CoTeO4 (space group I41md); r2SCAN+U; heat of formation: -1.22 eV per atom